First-principles data

## C₄H₁₀N₂Se₄ (P2₁/c)
DFT (r2SCAN) results
remark: doubtful: it includes the strain energy of another functional's geometry
formation energy: -0.04 eV/atom